Simulation summary

According to MACE-MPA-0 (machine-learned potential), the Nb-Mo-Pt compound NbMoPt₆ [P4/mmm] has a C44 of 102.3 GPa, an isotropic Poisson ratio (VRH) of 0.344, an isotropic aggregate VP of 4.639 km s⁻¹, a transverse sound velocity vt of the polycrystalline aggregate of 2.262 km s⁻¹ and a Debye temperature ΘD from the average sound velocity of 301.1 K.
According to SevenNet-l3i5 (machine-learned potential), the Cr-Mn-Co-Al compound CrMnCo₄Al₂ [P4/mmm] has a C44 of 110.2 GPa, an isotropic Poisson ratio (VRH) of 0.395, an isotropic aggregate VP of 6.273 km s⁻¹, a transverse sound velocity vt of the polycrystalline aggregate of 2.612 km s⁻¹ and a Debye temperature ΘD from the average sound velocity of 388.8 K.
According to PET-OMat-S (machine-learned potential), Ga₅NAs₃Sb [R3m] has a C44 of 28.05 GPa, an isotropic Poisson ratio (VRH) of 0.366 and a Vickers hardness predicted by an empirical model of 2.607 GPa.
According to PET-MAD-S 1.6 (machine-learned potential), AgAlS2 [P42/m] has a C44 of 2.37 GPa, an isotropic Poisson ratio (VRH) of 0.243, an isotropic aggregate VP of 2.457 km s⁻¹, a transverse sound velocity vt of the polycrystalline aggregate of 1.432 km s⁻¹ and a Debye temperature ΘD from the average sound velocity of 156.8 K.
At the rVV10 level, WZrSTe3 [P3m1] shows a C44 of 15.31 GPa and an isotropic Poisson ratio (VRH) of 0.263.
According to EAM (force field), the Co-Ni-Al compound CoNi₅Al₂ [I4/mmm] has a C44 of 64.32 GPa, an isotropic Poisson ratio (VRH) of 0.337, an isotropic aggregate VP of 4.991 km s⁻¹, a transverse sound velocity vt of the polycrystalline aggregate of 2.474 km s⁻¹ and a Debye temperature ΘD from the average sound velocity of 359.4 K.
According to SevenNet-0 (machine-learned potential), Y4CGa2 [I4/mmm] (remark: doubtful: it relaxed to a cell whose proportions differ from the given one's by over 8%) has a C44 of 1.87 GPa, an isotropic Poisson ratio (VRH) of 0.408, an isotropic aggregate VP of 3.947 km s⁻¹, a transverse sound velocity vt of the polycrystalline aggregate of 1.557 km s⁻¹ and a Debye temperature ΘD from the average sound velocity of 179.5 K.
According to PET-MAD-S 1.6 (machine-learned potential), the francium cesium silver antimonide FrCs₂Ag₃Sb₂ [R3̄m] has a C44 of 8.07 GPa, an isotropic Poisson ratio (VRH) of 0.340, an isotropic aggregate VP of 2.078 km s⁻¹, a transverse sound velocity vt of the polycrystalline aggregate of 1.024 km s⁻¹ and a Debye temperature ΘD from the average sound velocity of 101.9 K.